Calculated properties

DD-PBE0 on HSE06 geometries predicts that As$_{Ga}$–B$_{Ga}$ in GaAs (charge +1, spin 1/2, about Cs symmetry, nucleus: As with 1 B at 2.14 Å and 3 Ga at 2.49 Å, 3.43 Å from the atom with the most spin) has a quadrupole coupling eQVzz/h of ⁷⁵As of 32.3 MHz and a net spin on the atom (in its Voronoi cell) of 0.021 electrons.